formula, symmetry, system, functional, remark, result
bare (001) surface of monoclinic HfO2, -, "F atom (bonded to C; F-C 1.36 Å; one of 3 alike) of intact adsorbed hexafluoroacetylacetone (enol), coverage 0.95 per nm²", r²SCAN on r²SCAN+rVV10 geometries, "the surface is metastable, as it has a lower form; at best metastable, as a reacted form is lower; a bond of the surface opens", "ground-state Bader charge of F -0.66 e; Bader charge on F in the core-hole state, including the charge of the hole 0.06 e; change in adsorbate Bader electron population from the ground state to the core-hole state (overestimates electron transfer) 0.12; spread of the F 1s initial-state shifts across like atoms (highest minus lowest) 0.15 eV"
amorphous In-Zn oxide (In:Zn = 1:1), -, "O atom (bonded to 3 In and 1 Zn; 2.75 Å from the defect) at interstitial H (charge +1; as a hydroxyl; nearest metals In at 2.6 Å, In at 2.7 Å, In at 2.8 Å, Zn at 3.0 Å and In at 3.1 Å)", HSE06 on r²SCAN geometries, such values missed their lab check; a learned potential made the glass, ¹⁷O NMR quadrupolar coupling parameter C_Q -3.45 MHz
non-crystalline In-Ga oxide of metal composition In:Ga = 1:1, -, "Ga atom (with a share of the trapped electrons; neighbours O at 1.90, 1.92 and 1.92 Å; nearest metal Ga at 3.08 Å; 1.56 Å from the defect) at an O vacancy with one H 2.6 Å away (charge -1; as H on metal; the missing O was bonded to 2 In and 1 Ga; the metals nearest to the vacant site are Ga at 1.6 Å, In at 1.9 Å, In at 2.0 Å, Ga at 3.6 Å and In at 3.7 Å)", r²SCAN, "a learned potential made the glass; metals trap two of the electrons, and in HSE06 such forms are almost never as stable as charge +1", defect-induced increase in the s-electron population of the atom's sphere 0.10
free-standing (001) slab of monoclinic (P21/c) Hf0.5Zr0.5O2 with 6 cation layers, -, "Hf and Zr in alternate planes, 2×1 cell, bare, doped with 1 Ca for Hf and 1 O vacancy per 53 Å² cell, dopants in the outermost cation layer at the face with the lower vacuum level before doping", r²SCAN+rVV10, not checked against measurements; the k-mesh can miss a band edge, "IE at the face with the higher vacuum level in the undoped film 8.00 eV; IP (face with the lower vacuum level prior to doping) 6.57 eV; electron affinity at the face with the higher pre-doping vacuum level 3.83 eV; χ, face with the lower vacuum level pre-doping 2.40 eV; computed energy gap (counting any surface states) 4.17 eV"
"SiO2(101) (α-cristobalite, single SiOH: 4.9 nm⁻²)", -, "C atom (in CHFeO2; bonded to H and 2 O) of the adsorbed product of the step O-Fe(C5H5)* + HCOOH → O-Fe(O2CH)* + CpH (earlier: FeCp2 binds at O-H and loses Cp as CpH), coverage 0.61 per nm²", PBEsol ΔSCF on r²SCAN+rVV10 geometries, "its lab check passed, but had no case like this; the product may have lower forms; less sure, as electrons probably drifted into a level that the hole pulls down", "E_B(C 1s) (adsorbate-free surface E_vac = 0, calibrated to one experimental line) 293.87 eV"
non-crystalline Ga-Zn oxide of metal composition Ga:Zn = 2:1, -, "O atom (bonded to 2 Ga and 1 Zn; 2.60 Å from the defect) at interstitial H (charge -1; as a hydroxyl; nearest metals Ga at 2.4 Å, Ga at 2.5 Å, Ga at 2.6 Å, Ga at 2.8 Å and Zn at 3.0 Å)", LAK on r²SCAN geometries, such values missed their lab check; a learned potential made the glass; metals trap two of the electrons; includes a lasting rearrangement of the glass, ¹⁷O NMR quadrupolar coupling parameter C_Q 5.03 MHz
Al2Sc, Fd-3m, "freestanding 2.84-nm-thick (111)-oriented thin film, 25 atomic layers, both faces Al-terminated and cut 1.64 Å above the next Sc layer, 300 K, current along [1-21]", RPBE on rescaled r²SCAN geometries, not checked against measurements, conductance per unit width in the ballistic limit (Fermi energy shifted by -0.2 eV) 17.5 G₀/nm; conductance per unit width in the ballistic limit (Fermi energy shifted by -0.1 eV) 17.8 G₀/nm; conductance per unit width in the ballistic limit (Fermi energy shifted by +0.1 eV) 13.2 G₀/nm; conductance per unit width in the ballistic limit (Fermi energy shifted by +0.2 eV) 11.7 G₀/nm
Co(CO)3(NO)* → Co(CO)3* + NO* step on a mixed Al/Co-terminated CoAl(110) slab carrying 4.4 co-adsorbed H per nm², -, 0.91 nm² cell, rev-vdW-DF2, the program warned about an electronic state, "length of the breaking Co-N bond in the transition state 2.88 Å; ν‡ (magnitude of the imaginary frequency, fixed slab) 161 cm-1; Bader charge on the adsorbate in the transition state (net) -2.05 e; zero-point energy contribution to the forward activation barrier -0.05 eV"